Simulation summary

Eu₇Cl₂F₁₂ (space group P6̄) | r²SCAN | mean Bader basin volume V_Bader of Eu 17.6 Å3 | mean Bader basin volume V_Bader of Cl 26.9 Å3 | mean Bader basin volume V_Bader of F 13.2 Å3
Sc₂TiRh₅B₂ (space group P4/mbm) | r²SCAN | mean Bader basin volume V_Bader of Sc 9.8 Å3 | mean Bader basin volume V_Bader of Ti 9.4 Å3 | mean Bader basin volume V_Bader of Rh 17.9 Å3 | mean Bader basin volume V_Bader of B 7.7 Å3
SrBiCuS₃ (space group P2₁/m) | r²SCAN | mean Bader basin volume V_Bader of Sr 18.9 Å3 | mean Bader basin volume V_Bader of Bi 21.3 Å3 | mean Bader basin volume V_Bader of Cu 13.0 Å3 | mean Bader basin volume V_Bader of S 29.1 Å3
Ru₂RhPt₆ (space group C2/m) | r²SCAN | mean Bader basin volume V_Bader of Ru 13.2 Å3 | mean Bader basin volume V_Bader of Rh 13.8 Å3 | mean Bader basin volume V_Bader of Pt 15.4 Å3
PdSb₂O₆ (space group P321) | r²SCAN | mean Bader basin volume V_Bader of Pd 13.3 Å3 | mean Bader basin volume V_Bader of Sb 9.3 Å3 | mean Bader basin volume V_Bader of O 12.0 Å3
Co2NiPt3 (space group Cmmm) | r²SCAN | mean Bader basin volume V_Bader of Co 9.9 Å3 | mean Bader basin volume V_Bader of Ni 10.1 Å3 | mean Bader basin volume V_Bader of Pt 16.6 Å3
La₃NiAl₃Si₂ (space group P6̄2m) | r²SCAN | mean Bader basin volume V_Bader of La 22.2 Å3 | mean Bader basin volume V_Bader of Ni 21.3 Å3 | mean Bader basin volume V_Bader of Al 17.1 Å3 | mean Bader basin volume V_Bader of Si 28.2 Å3
Sc₄PtAgAu₂ (space group R3̄m) | r²SCAN | mean Bader basin volume V_Bader of Sc 11.0 Å3 | mean Bader basin volume V_Bader of Pt 29.0 Å3 | mean Bader basin volume V_Bader of Ag 23.6 Å3 | mean Bader basin volume V_Bader of Au 28.0 Å3
TbRh4B4 (space group P42/nmc) | r²SCAN | mean Bader basin volume V_Bader of Tb 14.6 Å3 | mean Bader basin volume V_Bader of Rh 14.7 Å3 | mean Bader basin volume V_Bader of B 7.8 Å3
UCoGa₅ (space group P4/mmm) | r²SCAN | mean Bader basin volume V_Bader of U 20.3 Å3 | mean Bader basin volume V_Bader of Co 13.9 Å3 | mean Bader basin volume V_Bader of Ga 17.2 Å3
LiGeSbTe₃ (space group P3m1) | r²SCAN+rVV10 | mean Bader basin volume V_Bader of Li 4.2 Å3 | mean Bader basin volume V_Bader of Ge 20.5 Å3 | mean Bader basin volume V_Bader of Sb 24.8 Å3 | mean Bader basin volume V_Bader of Te 38.8 Å3
Hf6PdIn2 (space group P-62m) | r²SCAN | mean Bader basin volume V_Bader of Hf 18.9 Å3 | mean Bader basin volume V_Bader of Pd 24.8 Å3 | mean Bader basin volume V_Bader of In 26.9 Å3
Rh₄IrZn (space group Pmmm) | r²SCAN | mean Bader basin volume V_Bader of Rh 14.2 Å3 | mean Bader basin volume V_Bader of Ir 15.1 Å3 | mean Bader basin volume V_Bader of Zn 10.7 Å3
PrAlO3 (space group R-3c) | r²SCAN | mean Bader basin volume V_Bader of Pr 15.6 Å3 | mean Bader basin volume V_Bader of Al 3.1 Å3 | mean Bader basin volume V_Bader of O 11.7 Å3
Na₃AcBi₂Se₆ (space group C2/m) | r²SCAN+rVV10 | mean Bader basin volume V_Bader of Na 9.8 Å3 | mean Bader basin volume V_Bader of Bi 23.7 Å3 | mean Bader basin volume V_Bader of Ac 25.4 Å3 | mean Bader basin volume V_Bader of Se 38.1 Å3
Pt₈Ga₂Ge (space group C2/m) | r²SCAN | mean Bader basin volume V_Bader of Pt 17.7 Å3 | mean Bader basin volume V_Bader of Ga 9.8 Å3 | mean Bader basin volume V_Bader of Ge 10.3 Å3
BaMgPt2Si2 (space group P-3m1) | r²SCAN | mean Bader basin volume V_Bader of Ba 27.2 Å3 | mean Bader basin volume V_Bader of Mg 5.2 Å3 | mean Bader basin volume V_Bader of Pt 27.9 Å3 | mean Bader basin volume V_Bader of Si 17.3 Å3
CaLaPd₅Ga₂ (space group P4/mmm) | r²SCAN | mean Bader basin volume V_Bader of Ca 14.0 Å3 | mean Bader basin volume V_Bader of La 18.5 Å3 | mean Bader basin volume V_Bader of Pd 20.2 Å3 | mean Bader basin volume V_Bader of Ga 17.4 Å3
MnZr(AsO4)2 (space group I-4m2) | r²SCAN+U | mean Bader basin volume V_Bader of Mn 9.3 Å3 | mean Bader basin volume V_Bader of Zr 9.8 Å3 | mean Bader basin volume V_Bader of As 7.6 Å3 | mean Bader basin volume V_Bader of O 13.4 Å3
ZrPd₅Al (space group P4/mmm) | r²SCAN | mean Bader basin volume V_Bader of Zr 12.5 Å3 | mean Bader basin volume V_Bader of Pd 18.8 Å3 | mean Bader basin volume V_Bader of Al 5.7 Å3
Hf3Zr6N (space group Cmc21) | r²SCAN | mean Bader basin volume V_Bader of Hf 25.0 Å3 | mean Bader basin volume V_Bader of Zr 20.8 Å3 | mean Bader basin volume V_Bader of N 11.7 Å3
Ti₂Pt₂Zn (space group P4/mbm) | r²SCAN | mean Bader basin volume V_Bader of Ti 9.7 Å3 | mean Bader basin volume V_Bader of Pt 22.6 Å3 | mean Bader basin volume V_Bader of Zn 16.3 Å3
MgNi₂In (space group P4/mmm) | r²SCAN | mean Bader basin volume V_Bader of Mg 5.4 Å3 | mean Bader basin volume V_Bader of Ni 17.1 Å3 | mean Bader basin volume V_Bader of In 17.9 Å3
cesium strontium trifluoride (CsSrF₃) (space group Pm3̄m) | r²SCAN | mean Bader basin volume V_Bader of Cs 37.1 Å3 | mean Bader basin volume V_Bader of Sr 16.4 Å3 | mean Bader basin volume V_Bader of F 18.2 Å3